Simulation summary

uranium iron carbide UFeC2 [P4/nmm, no. 129], lutetium substitutional on uranium (Lu(U)), 1 in 8 | HSEsol | density of states within about 0.4 eV of the Fermi energy 0.418 states/eV per atom
Pd-Au-In compound Pd2AuIn [P4/mmm, no. 123], neutral carbon at an interstitial site (C(i)), 32-atom cell | r2SCAN+SOC | density of states within about 0.4 eV of the Fermi energy 0.323 states/eV per atom
Ta2Si [I4/mcm], Ir substituting for Ta, 1 in 16 | rMS-RPBEl | density of states within about 0.4 eV of the Fermi energy 0.566 states/eV per atom
barium platinum boride BaPt4B4 [I4/m, no. 87], gallium substitutional on boron (Ga(B)), 1 in 12 | hybrid DFT (HSE06) | density of states within about 0.4 eV of the Fermi energy 0.197 states/eV per atom